Calculated properties

formula  system  method  remark  result
P substituting for Al at the Σ5 (310)[001] symmetric tilt grain boundary in L1_2-Al3Sc  A = 1.06 nm² per solute  r2SCAN  not checked against measurements  ΔE_seg for the lowest-energy segregation site, bulk Al3Sc substitutional reference (negative = attractive) -1.08 eV
S at the Sc site in the (111)-oriented Al3Sc/TiN coincidence-lattice interface with Ti-terminated TiN  solute coverage 1 atom per 0.87 nm², 1:4 coincidence cell, 0° rotation, TiN strained -3.4% and -3.4%  RPBE  not checked against measurements; an idealized interface, with no sites tried inside the TiN  ΔE_seg for the lowest-energy segregation site, bulk Al3Sc substitutional reference (negative = attractive) -2.03 eV
Al substituting for Sc at the Al3Sc(111)/N-terminated WC-type TaN(0001) coincidence interface  single antisite per 0.87 nm², domain-matched 1:4 in surface cells, rotated 0°, residual strain of -1.6% and -1.6% in the TaN  PBEsol  not checked against measurements; an idealized interface, with no sites tried inside the TaN  ΔE_seg for the lowest-energy segregation site, bulk Al3Sc substitutional reference (negative = attractive) -0.90 eV
Si substituting for Al at the coincidence interface of Al3Sc(111) with O-terminated α-quartz SiO2(0001)  substituting for Al 3.1 Å from the interface plane, one solute atom per 0.87 nm², matched at 3:4 surface cells, rotated by 30°, SiO2 strained by 1.7% and 1.7%  r2SCAN  not checked against measurements; an idealized interface, with no sites tried inside the SiO2; the partner has distorted; a lower structure may exist  segregation energy from substitutional solution in the Al3Sc bulk (negative when the solute is bound) -0.27 eV